Computed values

[PET-OMAD-S (machine-learned potential)] Cd2HgS2Se (R3m): bulk modulus = 56 GPa
[PET-OMAD-S (machine-learned potential)] ZnAgAu2 (Pm): bulk modulus = 135 GPa
[DFT (PBEsol)] V3Li2NaO6 (Cm): bulk modulus = 173 GPa
[MACE-MPA-0 (machine-learned potential)] Co2Y2Te (P-6m2): bulk modulus = 76 GPa
[HSEsol] CuHf2Ge (P4/mmm): bulk modulus = 139 GPa
[PET-MAD-S 1.6 (machine-learned potential)] PbSnSr2Si (Pm): bulk modulus = 36 GPa
[AFQMC] CaF2 (Fm-3m): bulk modulus = 84 GPa; vs experimental value: bulk modulus = 84.5 GPa (adiabatic)
[DFT (PBEsol)] ordered Mg0.75Zn0.25S0.5Te0.5 (Pmm2): bulk modulus = 49 GPa
[r2SCAN meta-GGA] NbVMn2 (Fm-3m) (remark: doubtful: a missing or small moment may come from starting with too little spin, or none): bulk modulus = 242 GPa
[PBEsol+U] TlVF3 (Pm-3m): bulk modulus = 81 GPa
[SevenNet-l3i5 (machine-learned potential)] Pb2RuBaO6 (R-3): bulk modulus = 73 GPa
[PET-OMat-S (machine-learned potential)] W3Ta3N4 (P4mm): bulk modulus = 325 GPa
[MACE-MPA-0 (machine-learned potential)] Li2GeMoN4 (I-4): bulk modulus = 75 GPa
[MACE-MPA-0 (machine-learned potential)] Ru6Nb4YLa (I4/mmm): bulk modulus = 150 GPa
[PET-OMAD-S (machine-learned potential)] Sr2Ag3AuAl6 (P-6m2): bulk modulus = 75 GPa
[HSE06 hybrid DFT] In3GaN3As (P3m1): bulk modulus = 111 GPa